Computed values

- amorphous InGaZnO4 quenched at 3 K/ps, H atom (of a hydroxyl; nearest O at 0.980 and 1.93 Å; its O has In at 2.11 Å (which has 6 O), In at 2.14 Å (6 O)) at interstitial H (charge +1; as a hydroxyl; nearest metals In at 2.6 Å, Zn at 2.6 Å, In at 2.6 Å, Ga at 2.7 Å and Zn at 2.9 Å): HSE06 on r²SCAN geometries (remark: such values missed their lab check, which had only other elements; a learned potential made the glass; includes a lasting rearrangement of the glass) quadrupole coupling C_Q of ²H 0.248 MHz, field-gradient asymmetry η 0.10